First-principles data

Within DFT-r2SCAN, Ti at the Hf position next to Sc at the Hf position (Ti_Hf–Sc_Hf) in monoclinic HfO2 (defect charge of -1) (remark: such values missed their lab check, which had only other elements) is found to have an initial-state Hf 4f binding-energy shift from the perfect crystal (one atom 3.1 Å from the defect's centre) of -0.15 eV.